HSE06@PBE run on BaPCl(010) slab [Cc], 4.7 Å film finished: calculated direct gap Eg,dir = 2.030 eV
rev-vdW-DF2 run on NbSSe [R3m], sheet, 4 layers finished: cleavage energy Ecl = 0.46 J m⁻²